Simulation summary

According to HSE12, the (100) tetragonal AgGa$_{2}$AsSe$_{2}$ surface (I$\bar{4}$m2, No. 119) (10.0 Å film) has an ionization energy of 4.70 eV.

At the r2SCAN level, the (100) tetragonal Al$_{3}$PAs$_{2}$ surface (I$\bar{4}$m2, No. 119) (6.0 Å film) (remark: doubtful: it includes the strain energy of another functional's geometry) shows a surface energy per unit area of 0.98 J/m^2.